{"formula": "Mg2CdHgSe4", "sg": "I-42m", "xc": "MACE-MPA-0 (machine-learned potential)", "B_0 [GPa]": 41}